First-principles data

Compound; Case; Method; Maximum bond angle θ(C-Cr-P) [degrees]
gaseous Cr(CO)4(PF3); name: tetracarbonyl(trifluorophosphine)chromium; ωB97X-D3(BJ); 177